Calculated properties

Within DFT (r2SCAN), the (11-20) surface of Y2CN2O2 (space group P-3m1) (5.5 Å film) is found to have a surface formation energy of 1.14 J m⁻².
The (100) surface of Pd4Au2Cu5 (space group C2/m) (19.2 Å film) was studied in EAM (force field), where its surface formation energy equals 1.70 J m⁻².
a (001)-oriented TaW<sub>5</sub>Mo<sub>6</sub> surface (space group Immm, orthorhombic) (d<sub>slab</sub> = 20.1 Å) was studied in vdW-DF3-opt2 (remark: doubtful: it includes the strain energy of another functional's geometry), where its surface formation energy equals 3.39 J m⁻².
Within HSE03, a (001)-oriented Y<sub>2</sub>OS<sub>2</sub> surface (space group P2<sub>1</sub>/c, monoclinic) (d<sub>slab</sub> = 6.7 Å) (remark: doubtful: it includes the strain energy of another functional's geometry) is found to have a surface formation energy of 0.77 J m⁻².
a (110)-oriented V<sub>2</sub>IrTe<sub>6</sub> surface (space group C2/m, monoclinic) (d<sub>slab</sub> = 7.7 Å) was studied in DFT-LDA (remark: doubtful: it includes the strain energy of another functional's geometry), where its surface formation energy equals 1.03 J m⁻².
The (110) surface of VNiGa (space group I4mm) (15.1 Å film) was studied in hybrid DFT (HSE06) (remark: doubtful: it includes the strain energy of another functional's geometry), where its surface formation energy equals 1.92 J m⁻².
The (010) surface of YWO4 (space group Cmmm) (3.4 Å film) was studied in MACE-MPA-0 (machine-learned potential), where its surface formation energy equals 0.93 J m⁻².
a (110)-oriented Ca<sub>2</sub>W<sub>2</sub>N<sub>5</sub> surface (space group C2/m, monoclinic) (d<sub>slab</sub> = 14.0 Å) was studied in rMS-RPBEl (remark: doubtful: it includes the strain energy of another functional's geometry), where its surface formation energy equals 1.03 J m⁻².